sodium wolframate (space group Cmcm) by optB88-vdW → CBM effective mass 0.66 m₀
delafossite CuInO2 (space group R-3m) by LDA → CBM effective mass 0.47 m₀
PbY2ZrO6 (space group R32) by PBEsol → CBM effective mass 0.94 m₀
Ag3TaSe2Te2 (space group Cmm2) by PBEsol (remark: doubtful) → CBM effective mass 0.97 m₀